Crystal & Space group & System & Theory & Remark & Adsorption energy of Cl by RPBE [eV] \\
\hline
Ag3AsS4 & P-43m, cubic & (100) facet & RPBE & relaxed again to a volume 8% larger than its try's & 0.69 \\